1. monoclinic ZrO₂ (P2₁/c, monoclinic), C atom occupying an O lattice site, O site with Zr coordination number 3 and average bond distance 2.09 Å, supercell moment 1 μB for charge +5, 0 μB for charge +4, metastable atomic arrangement for charge +4: HISS (remark: it has rearranged away from the named sites; one charge is never the lowest (negative U)) mass-weighted displacement ΔQ between the charge states (+5/+4) 3.34 amu^½ Å, largest displacement of an atom between the charge states (+5/+4) 0.35 Å
2. unpassivated (110) face of rutile-structured GeO₂, ordered monolayer of the sulfonic acid C6H6O3S (R-SO3H → RSO3* + H*, R = phenyl, H* on a surface anion), molecular coverage 4.2 nm⁻², 3 per periodic cell: rev-vdW-DF2 (remark: sensitive to the slab's thickness; not every molecule is bonded to the surface; protons moved, so the layer isn't quite the equation's product) mean number of bonds to the surface 1 per molecule, mean bond length from the molecule's O to the surface's Ge 1.99 Å
3. InGaZnO₄ (P2/m, monoclinic), O self-interstitial neighboring a W atom occupying an In lattice site, ordered cation arrangement, at the In site with 6 O nearest neighbours, mean distance 2.19 Å, net magnetization 1 μB in charge state +2 and 0 μB in charge state +1, metastable structure in charge state +1: r²SCAN + one-dimensional multiphonon theory with HSE06 coupling (remark: one charge is never the lowest (negative U); the carrier changes its orbital on the way; other routes probably dominate; such values missed their lab check badly, and real capture can be far faster) direct multiphonon capture cross-section at 300 K (electron capture at charge +2) 4.9e-16 cm²
4. interstitial La in amorphous WSi₂, relaxation started from the biggest holes in the network, averaged over sites: r2SCAN (remark: a learned potential made the glass) Bader charge of La (at the easiest hop's saddle) 1.25 e, Bader volume of La (at the easiest hop's saddle) 19.3 Å³, magnetic moment of La (at the easiest hop's saddle) 0 μB, distance from La to its nearest atom (at the easiest hop's saddle) 2.79 Å
5. alpha-Al₂O₃ (R3̄c, rhombohedral), H interstitial defect neighboring a Ca atom occupying an Al lattice site, +1 charge state, S = 1/2, symmetry close to C1: HSE06 net spin on all the Al atoms -0.02 electrons, net spin on all the Ca atoms 0.02 electrons, net spin on all the H atoms 0.00 electrons, net spin on all the O atoms 1.00 electrons
6. Ti-doped Σ3 (112)[11̄0] symmetric tilt grain boundary of fcc Rh, GB solute coverage = 1.41 atoms nm⁻²: RPBE (remark: the same calculation in r2SCAN missed its lab check) segregation energy from its most stable site in bulk Rh (negative if bound) (most stable site) -0.09 eV
7. Re (P6₃/mmc, hexagonal), tensile loading in the [101̄0] direction, uniaxial stress state: RPBE (remark: not checked against measurements; in r2SCAN the structure is unstable, or nearly so, even before it's strained; earlier instabilities weren't tested) engineering tensile strain at the peak stress 22.5 %
8. Mn substituting for Si at the Σ9 (221)[11̄0] symmetric tilt grain boundary of fluorite CoSi₂, GB solute coverage = 2.36 atoms nm⁻²: r2SCAN shortest Mn-Si distance 2.44 Å, shortest Mn-Co distance 2.51 Å, Bader charge of the Mn solute 0.54 e, expansion normal to the boundary, relative to the clean one -0.08 Å, magnetic moment of the Mn solute 2.72 μB
9. (1̄11) HfF₄ surface, top Hf atom (originally bonded to 6 F) carrying 3 CH3 (the surface has 3 F fewer), 1.78 nm² supercell: r²SCAN+rVV10 Bader charge of the Hf atom 2.44 e, total Bader charge of the ligands -1.58 e, outward displacement of the Hf atom 0.25 Å, length of the Hf atom's shortest bond to the surface 2.21 Å, number of the Hf atom's remaining bonds to the surface 4
10. pristine GaAs(110), etch step (*AsCl)(*Cl)GaCl2 → the surface without it + GaCl3(g) (GaCl3 leaving; once the site has reacted with 3 Cl2), cell area 1.35 nm²: HSE06-D3(BJ)//r²SCAN+rVV10 (remark: its k-points omit Γ, so the gap may be too wide) calculated gap of the thin slab with its surface states (before the step) 2.10 eV, highest occupied level of the slab (before the step, relative to vacuum) -6.50 eV, lowest unoccupied level of the slab (before the step, relative to vacuum) -4.40 eV, calculated gap of the thin slab with its surface states (after the step, with any gaseous product gone) 2.10 eV, highest occupied level of the slab (after the step, with any gaseous product gone, relative to vacuum) -6.02 eV, lowest unoccupied level of the slab (after the step, with any gaseous product gone, relative to vacuum) -3.92 eV
11. Fe_4 on clean GaN(101̄0): r²SCAN+rVV10 (remark: this method missed its lab check; reactions weren't searched for, so a lower one may exist) energy of a form that breaks surface bonds, relative to the lowest intact form -0.54 eV
12. rutile-structured TiO₂ with 2 scandium substituted for titanium and 1 missing oxygen atom per 8 formula units, most stable configuration found, (101)-oriented film pseudomorphic on MoO₂, P1 symmetry, axes of the ideal rutile cell: LDA (remark: not checked against measurements; the film keeps a shear from its dopants' order) lattice constant a 4.581 Å, lattice constant b 4.817 Å, lattice constant c 2.997 Å
13. amorphous In-Ga-Zn oxide (In:Ga:Zn = 2:1:3), O atom (bonded to 3 In and 1 Zn at 1.99 to 2.21 Å) (the lower in coupling of 2 such), defect-free, quenched sample 5: r²SCAN with semicore states (remark: such values missed their lab check; a learned potential made the glass) quadrupole coupling C_Q of ¹⁷O -2.96 MHz
14. a 3-atom Re cluster on monolayer WS2, lowest form found, unreacted with the surface: PBEsol (remark: the same calculation in r2SCAN+rVV10 missed its lab check; the intact adatom is only metastable; rests on an intact structure that is metastable against reacting with the surface) binding energy per atom against isolated adatoms (positive if bound) 2.51 eV, energy to detach one atom as an isolated adatom 4.33 eV
15. adsorbed Co monomer on compressively strained Cu(110) (3%, biaxial): transition-state theory on RPBE with r²SCAN+rVV10's prefactor (remark: not checked against measurements; the prefactor is assumed, and may be tenfold off) rate per path of exchange with a surface atom (25 °C) 3.3e+09 s⁻¹, rate per path of exchange with a surface atom (100 °C) 1.4e+10 s⁻¹, rate per path of exchange with a surface atom (250 °C) 7.6e+10 s⁻¹, rate per path of exchange with a surface atom (400 °C) 1.9e+11 s⁻¹
16. reaction Ti(N(CH3)2)2Cl2* → Ti(N(CH3)2)2Cl* + Cl* on Al-terminated γ-TiAl(110) precovered with 3.7 N(CH3)2 per nm², supercell area of 1.37 nm²: RPBE//rev-vdW-DF2 (remark: may include the slab's own magnetism; the program warned about an electronic state; the layer rearranges into a higher form than its reference, and a lower one may exist) energy of the transition state relative to the gas-phase reactant 3.78 eV
17. a shorted capacitor of polar (Pca21) Hf0.5Zr0.5O2 (001) between W(110) electrodes, 8 cation planes thick, ordered alloy, bcc W strained to fit the film, abrupt single-domain model, polarization counted from cubic fluorite, with Ta in place of all the outermost cations and 1/2 O added for each outermost cation at its top interface, polarized away from the top interface: LDA on r²SCAN+rVV10 geometries (remark: not checked against measurements) out-of-plane electric field in the film (negative if it opposes the polarization) -0.2 MV/cm
18. HfSiO₄ (I4₁/amd, tetragonal), Ti atom occupying a Hf lattice site neighboring a P atom occupying a Si lattice site, charge 0, C2v symmetry, atom: the defect's P, with 4 O as neighbours: r2SCAN on-site force constant (stiffest axis, with all other atoms held) 70.5 eV/Å², on-site force constant (middle axis, with all other atoms held) 67.2 eV/Å², on-site force constant (softest axis, with all other atoms held) 51.1 eV/Å²
19. SiI2 adsorbed on Si-terminated HfSi(210) (axes b < c < a): detailed balance with unit sticking on optB88-vdW//rev-vdW-DF2 (remark: the same calculation in rev-vdW-DF2 missed its lab check on binding energies) log10 of the desorption rate constant in s⁻¹ (200 °C) -16.0, log10 of the desorption rate constant in s⁻¹ (300 °C) -10.3, log10 of the desorption rate constant in s⁻¹ (400 °C) -6.3
20. Hf₀.₅Zr₀.₅O₂ (polar orthorhombic, No. 29) doped with Ge and Ti on 3.12% and 3.12% of the cation sites respectively, at zero stress, one Hf₁₅Zr₁₅GeTiO₆₄ SQS realization, spatially uniform switching, roles of polar and spacer layers exchanged: LDA (remark: the same calculation in r2SCAN+rVV10 missed its lab check; another path to the same state is lower; real films switch at far lower fields) intrinsic coercive field from the path's steepest slope (forward) 16.6 MV/cm, intrinsic coercive field from the path's steepest slope (backward) 17.0 MV/cm
21. alpha-quartz SiO2 (P3221), Ge on Si's site next to interstitial Na, net spin 1 μB at charge 0 and 0 μB at charge -1, in a metastable form at charge -1: DD-r²SCAN (remark: one charge is never the lowest (negative U)) transition level above valence band (0/-1) 7.40 eV, transition level below conduction band (0/-1) 3.18 eV
22. amorphous phase of In-Ga-Zn-O with 2:3:1 cation stoichiometry, In atom (neighbours O at 2.09, 2.13, 2.16 and 2.45 Å; H at 1.74 Å; nearest metal Zn at 3.29 Å; 1.74 Å from the defect) at interstitial H (charge -1; as H on metal; nearest metals In at 1.7 Å, Zn at 2.7 Å, Zn at 2.9 Å, Ga at 3.3 Å and Ga at 3.8 Å): r2SCAN (remark: such values missed their lab check, which had only other elements; a learned potential made the glass; usually not the lowest form at this charge; includes a lasting rearrangement of the glass) quadrupole coupling C_Q of ¹¹⁵In -391 MHz, field-gradient asymmetry η 0.19
23. reaction intermediate for cleavage of the Sc–N bond in Sc(OH)F(H₂O)-NHSc(OH)₂(H₂O) (ScN cluster model) by HF in aqueous solution, 3 further explicit waters, etchant at 1 mol/L, a path on which the metal first binds the new group; at this point: with the bond whole and a new group other than water on the metal: B3LYP-D4/C-PCM Sc-N distance (bond to the leaving group) 2.186 Å
24. gaseous CH2tBu, name: neopentyl radical: binary-encounter-Bethe (BEB) theory on G0W0 levels//ωB97X-D3(BJ) (remark: this method missed its lab check) peak total electron-impact ionization cross section 14.7 Å²
25. Mo(s) formation from Mo(CH₂CHCHCH₂)₃(g) and 5 NH₃(g) with 5 HCN(g) and 7 CH₄(g) as by-products: r²SCAN+rVV10//rev-vdW-DF2 (remark: this method missed its lab check, putting depositions too far uphill) electronic reaction energy 2.46 eV, reaction free energy with each gas at 1 bar (200 °C) -2.77 eV, reaction free energy with each gas at 1 bar (300 °C) -3.71 eV, reaction free energy with each gas at 1 bar (400 °C) -4.64 eV
26. Se-doped GaP (F-43m, 6.25% of P sites substituted, 1.5×10²¹ cm⁻³), periodic neutral impurities, r2SCAN lattice of the undoped host, spin-orbit coupling neglected: r2SCAN (remark: the same calculation in HSE06 missed its lab check) optical effective mass (undoped host with as many electrons in rigid bands) 0.402 m_e, unscreened plasma energy (undoped host with as many electrons in rigid bands) 2.30 eV
27. HfZrO4 (Pc), Ga on Hf's site next to Ti on Hf's site, polar orthorhombic phase, Hf and Zr in alternate (001) planes, charge -1, atom: O with 1 Ti at 1.80 Å, 1 Zr at 2.19 Å and 1 Ga at 2.35 Å, 1.8 Å from the defect: r²SCAN ΔSCF (remark: such values missed their lab check) core-level O 1s binding-energy shift (relative to the same site in the perfect crystal) -0.30 eV, core-level O 1s binding-energy shift (relative to the mean over O's sites in the perfect crystal) -0.52 eV, initial-state part of the O 1s shift (relative to the same site in the perfect crystal) 0.12 eV, final-state (screening) part of the O 1s shift (relative to the same site in the perfect crystal) -0.42 eV
28. Hf(N(CH₃)₂)4 + HI → Hf(N(CH₃)₂)3I + HN(CH₃)₂ (gas phase): r²SCAN-D4//ωB97X-D3(BJ) (remark: the same calculation in ωB97M-V missed its lab check on transition metals' reaction enthalpies) reaction enthalpy at 298 K -111.8 kJ/mol
29. 4H-SiC (P6₃mc, hexagonal), Si monovacancy neighboring an Al atom occupying a Si lattice site, Si_h–Si_k site pair, M(q = -2) = 3 μ_B, M(q = -3) = 2 μ_B: HSE06 (remark: the spin is unsure; the pair isn't bound at some charges; such values missed their lab check) emission width at 0 K (hole capture at charge -3) 0.38 eV
30. amorphous phase of In-Ga-Zn-O with 3:1:1 cation stoichiometry, O atom (bonded to 3 In and 1 Ga; 3.92 Å from the defect) at an O vacancy with one H 3.6 Å away (charge -1; as H on metal; the missing O was bonded to 3 In; the metals nearest to the vacant site are Ga at 1.7 Å, In at 1.7 Å, In at 2.3 Å, In at 3.1 Å and In at 3.1 Å): r2SCAN (remark: such values missed their lab check; a learned potential made the glass; it may ionize in a larger cell; metals trap two of the electrons, and in HSE06 such forms are almost never as stable as charge +1) quadrupole coupling C_Q of ¹⁷O 1.83 MHz, field-gradient asymmetry η 0.65
31. amorphous In2O3, O atom (bonded to 4 In; 2.76 Å from the defect) at an O vacancy holding one H (charge +1; as H on metal; the missing O was bonded to 4 In; nearest metals In at 2.0 Å, In at 2.3 Å, In at 2.4 Å, In at 2.8 Å and In at 4.0 Å): HSE06 on r²SCAN geometries (remark: such values missed their lab check; a learned potential made the glass) quadrupole coupling C_Q of ¹⁷O 5.17 MHz
32. cubic Y₂O₃ (Ia3̄, cubic), Ti atom occupying an Y lattice site, Y site with O coordination number 6 and average bond distance 2.28 Å, supercell moment 1 μB for charge +2, 0 μB for charge +1, metastable atomic arrangement for charge +1: r2SCAN (remark: one charge would lose its carrier to a band; the host also self-traps holes; from an extrapolated curve; such barriers missed their lab check, and real ones can be far lower) classical capture barrier from the configuration-coordinate curves (hole capture at charge +1) 0.40 eV, Marcus capture barrier (hole capture at charge +1) 0.41 eV